Computed values

Calculations on Sc2Zn3Al in R-3m with DFT (PBE) yield a crystallographic density Dx of 5.02 g/cm^3, a formation energy with respect to competing phases of 9 meV atom⁻¹, a cohesive energy of the solid of 2.89 eV/atom and a total DOS at the Fermi energy of 0.94 per eV per atom. With r2SCAN+U, we obtain for Rb2LiFeF6 in P4/mmm a crystallographic density Dx of 4.08 g/cm^3 and a formation energy with respect to competing phases of 43 meV atom⁻¹. With DFT (r2SCAN), we obtain for TlCdVO4 in P1 a crystallographic density Dx of 5.63 g/cm^3, a formation energy with respect to competing phases of 37 meV atom⁻¹ and a cohesive energy of the solid of 4.61 eV/atom. With DFT (r2SCAN), we obtain for CdSi4P4Cl2 in P-3m1 a crystallographic density Dx of 2.80 g/cm^3, a formation energy with respect to competing phases of 28 meV atom⁻¹ and a cohesive energy of the solid of 3.74 eV/atom.